## SrIn (No. 43), conduction electrons
HSE06 with spin–orbit coupling results
Seebeck coefficient at 600 K and a carrier concentration of 1e+18 cm⁻³: -65 μV K⁻¹
Seebeck coefficient at 600 K and a carrier concentration of 1e+19 cm⁻³: -67 μV K⁻¹
Seebeck coefficient at 600 K and a carrier concentration of 1e+20 cm⁻³: -79 μV K⁻¹
Seebeck coefficient at 600 K and a carrier concentration of 1e+21 cm⁻³: -70 μV K⁻¹

## MnAu4 (No. 87)
GGA-PBEsol results
ρa(300 K): 4.1 μΩ-cm
electrical resistivity along the c axis at room temperature: 4.2 μΩ-cm

## LaNb7O19 (No. 150), conduction electrons
HSE06 with spin–orbit coupling results
Seebeck coefficient at 600 K and a carrier concentration of 1e+18 cm⁻³: -683 μV K⁻¹
Seebeck coefficient at 600 K and a carrier concentration of 1e+19 cm⁻³: -484 μV K⁻¹
Seebeck coefficient at 600 K and a carrier concentration of 1e+20 cm⁻³: -285 μV K⁻¹
Seebeck coefficient at 600 K and a carrier concentration of 1e+21 cm⁻³: -78 μV K⁻¹

## NbV3O10 (P-4m2), electrons
HSE06 with spin–orbit coupling results
Seebeck coefficient at 900 K and a carrier concentration of 1e+18 cm⁻³: -742 μV K⁻¹
Seebeck coefficient at 900 K and a carrier concentration of 1e+19 cm⁻³: -544 μV K⁻¹
Seebeck coefficient at 900 K and a carrier concentration of 1e+20 cm⁻³: -345 μV K⁻¹
Seebeck coefficient at 900 K and a carrier concentration of 1e+21 cm⁻³: -149 μV K⁻¹